Calculated properties

wurtzite gallium(III) phosphide, under biaxial strain of -1.5% in the (11-20) plane | GFN1-xTB (tight binding) | strain energy: 4.569 meV atom⁻¹ | mean in-plane stress σ_∥ (positive = tensile): -2.205 GPa
Ga2S2Te [I4_1md, no. 109], [100] axis strained uniaxially by +3% | r2SCAN meta-GGA | strain energy: 4.346 meV atom⁻¹ | uniaxial stress (+ tensile, − compressive): 1.777 GPa
Al5BN6 [P31m, no. 157], [0001] axis strained uniaxially by +1% | r2SCAN meta-GGA | strain energy: 1.057 meV atom⁻¹ | uniaxial stress (+ tensile, − compressive): 3.824 GPa
CsSnH [Ama2, no. 40], strained +2.25% in shear between [010] and [100] | optB86b-vdW | strain energy: 0.054 meV atom⁻¹ | shearing stress (τ): 0.023 GPa
cubic spinel cadmium indate, under biaxial strain of -1.2% in the (111) plane | r2SCAN meta-GGA | strain energy: 3.095 meV atom⁻¹ | mean in-plane stress σ_∥ (positive = tensile): -2.999 GPa
Ge4C [R3m, no. 160], under biaxial strain of +3% in the (0001) plane | HSE12 | strain energy: 20.60 meV atom⁻¹ | mean in-plane stress σ_∥ (positive = tensile): 5.705 GPa
Ga2AlBP4 [R3m, no. 160], under biaxial strain of -0.75% in the (11-20) plane | GFN1-xTB (tight binding) | strain energy: 1.093 meV atom⁻¹ | mean in-plane stress σ_∥ (positive = tensile): -1.201 GPa
Bi2OS2 [P4/nmm], +3% biaxial strain in the (001) plane | vdW-DF-C09 | strain energy: 20.50 meV atom⁻¹ | mean in-plane stress σ_∥ (positive = tensile): 4.770 GPa